First-principles data

According to r2SCAN, carbon at the silicon position in ordered Sn0.125Ge0.625Si0.25 (space group Amm2) (1/8 substitution) has a substitution energy E_sub of 2.24 eV.
According to r2SCAN, hafnium at the titanium position (3-fold site) in Ti2W2C3 (space group R3m) (1/8 substitution) has a substitution energy E_sub of 0.19 eV.
At the SevenNet-l3i5 (machine-learned potential) level, Al substituting for Si (site 3 of 6) in GeSi3C (space group R3m) (1 in 18) (remark: doubtful: it relaxed to a cell whose proportions differ from the given one's by over 8%) shows a substitution energy E_sub of 0.14 eV.
According to PET-OMat-S (machine-learned potential), lithium at the zinc position (site 3 of 3) in Hg3Zn3S4Se2 (space group Pmm2) (1/6 substitution) has a substitution energy E_sub of -0.12 eV.